DFT results

r2SCAN run on Al5Sb3Te3 (Pmm2) finished: refractive index for light polarized along the a axis = 2.914, refractive index for light polarized along the b axis = 2.919, refractive index for light polarized along the c axis = 2.908
r2SCAN and r2SCAN+rVV10 run on MgGaAlSe4 (I-4, #82) finished: n (E ⊥ c) = 2.322, refractive index for light polarized along the c axis = 2.369
r2SCAN and r2SCAN+rVV10 run on ZnAl2TeSe3 (P1, #1) finished: refractive index for light polarized at θ = 65° from z and φ = 41° from x = 2.465, refractive index for light polarized at θ = 67° from z and φ = −61° from x = 2.479, refractive index for light polarized at θ = 35° from z and φ = 172° from x = 2.488
r2SCAN run on AsOF (Cc) finished: refractive index for light polarized along the b axis = 1.657, refractive index for light polarized along the a axis = 1.662, n_z = 1.840
r2SCAN run on BeCN2 (I-42d, #122) finished: n (E ⊥ c) = 1.696, refractive index for light polarized along the c axis = 2.185
r2SCAN run on ordered Ga0.5Al0.5PO4 (C2, #5) finished: refractive index for light polarized at θ = 2° from z and φ = 0° from x = 1.512, refractive index for light polarized at θ = 88° from z and φ = 180° from x = 1.519, refractive index for light polarized along the b axis = 1.520
r2SCAN run on YGaS3 (Ama2, #40) finished: refractive index for light polarized along the a axis = 2.338, refractive index for light polarized along the b axis = 2.038, refractive index for light polarized along the c axis = 2.332
r2SCAN run on ordered Mg0.5Zn0.5S (I-42d, #122) finished: n (E ⊥ c) = 2.118, refractive index for light polarized along the c axis = 2.133
r2SCAN run on Cu3SbS3 (P212121) finished: refractive index for light polarized along the a axis = 3.078, refractive index for light polarized along the b axis = 2.853, refractive index for light polarized along the c axis = 3.205
r2SCAN and r2SCAN+rVV10 run on MgSnAsP (Cc, #9) finished: refractive index for light polarized at θ = 87° from z and φ = 0° from x = 2.931, refractive index for light polarized along the b axis = 2.935, refractive index for light polarized at θ = 3° from z and φ = 180° from x = 3.044
r2SCAN and r2SCAN+rVV10 run on Mg3In2S6 (R3, #146) finished: n (E ⊥ c) = 2.122, refractive index for light polarized along the c axis = 2.119
r2SCAN run on Ag2BeGeO4 (I-4, #82) finished: n (E ⊥ c) = 2.094, refractive index for light polarized along the c axis = 2.058
r2SCAN run on La3NbO7 (C2221, #20) finished: refractive index for light polarized along the a axis = 2.143, refractive index for light polarized along the b axis = 2.153, refractive index for light polarized along the c axis = 2.134
r2SCAN run on indium monosulfide (InS) (P-6m2, #187) finished: n (E ⊥ c) = 2.541, refractive index for light polarized along the c axis = 2.415
r2SCAN run on AlSiP (R3m, #160) finished: n (E ⊥ c) = 2.989, refractive index for light polarized along the c axis = 3.042
r2SCAN and r2SCAN+rVV10 run on BiInSe3 (R3m) finished: n (E ⊥ c) = 3.626, refractive index for light polarized along the c axis = 3.124
r2SCAN and r2SCAN+rVV10 run on K2CaZr(C2O4)4·8H2O (I-4) finished: n (E ⊥ c) = 1.551, refractive index for light polarized along the c axis = 1.549
r2SCAN run on Zn2NCl (Pna21, #33) finished: refractive index for light polarized along the a axis = 2.056, refractive index for light polarized along the b axis = 2.092, refractive index for light polarized along the c axis = 2.104
r2SCAN run on ordered Ge0.5Si0.5S2 (I-4, #82) finished: n (E ⊥ c) = 2.256, refractive index for light polarized along the c axis = 2.298
r2SCAN and r2SCAN+rVV10 run on SrV2F12 (P-4m2, #115) finished: n (E ⊥ c) = 1.527, refractive index for light polarized along the c axis = 1.514
r2SCAN run on RbLiMoO4 (Cc) finished: refractive index for light polarized at θ = 78° from z and φ = 180° from x = 1.587, refractive index for light polarized along the b axis = 1.592, refractive index for light polarized at θ = 12° from z and φ = 0° from x = 1.593
r2SCAN and r2SCAN+rVV10 run on GeO (Pmn21) finished: refractive index for light polarized along the a axis = 2.581, refractive index for light polarized along the b axis = 2.320, refractive index for light polarized along the c axis = 2.560 [experiment: GeO (amorphous): refractive index = 1.78]
r2SCAN run on Zn2GaPN4 (I-4) finished: n (E ⊥ c) = 2.269, refractive index for light polarized along the c axis = 2.257
r2SCAN run on ordered ZnSn0.5Si0.5As2 (I-4, #82) finished: n (E ⊥ c) = 3.474, refractive index for light polarized along the c axis = 3.483
r2SCAN run on GaPSe2S2 (P1, #1) finished: refractive index for light polarized at θ = 65° from z and φ = −91° from x = 2.406, refractive index for light polarized at θ = 76° from z and φ = 6° from x = 2.435, refractive index for light polarized at θ = 29° from z and φ = 123° from x = 2.515
r2SCAN run on strontium tantalum oxynitride (SrTaO2N) (Cc, #9) finished: refractive index for light polarized at θ = 55° from z and φ = 0° from x = 2.279, refractive index for light polarized along the b axis = 2.468, refractive index for light polarized along the c axis = 2.639
r2SCAN and r2SCAN+rVV10 run on Au2SnS3 (Cmc21, #36) finished: refractive index for light polarized along the a axis = 2.326, refractive index for light polarized along the b axis = 2.691, refractive index for light polarized along the c axis = 2.682
r2SCAN run on KSr4(BO3)3 (Ama2) finished: refractive index for light polarized along the a axis = 1.706, refractive index for light polarized along the b axis = 1.696, refractive index for light polarized along the c axis = 1.732
r2SCAN run on Sr14Sn3As12 (R3, #146) finished: n (E ⊥ c) = 3.088, refractive index for light polarized along the c axis = 3.050
r2SCAN and r2SCAN+rVV10 run on AgMg2InTe4 (I-42m, #121) finished: n (E ⊥ c) = 2.595, refractive index for light polarized along the c axis = 2.558
r2SCAN run on BaS3 (P21212) finished: refractive index for light polarized along the a axis = 2.028, refractive index for light polarized along the b axis = 2.512, refractive index for light polarized along the c axis = 2.519
r2SCAN and r2SCAN+rVV10 run on Pb15TiO17 (Pmm2) finished: refractive index for light polarized along the a axis = 2.500, refractive index for light polarized along the b axis = 2.518, refractive index for light polarized along the c axis = 2.386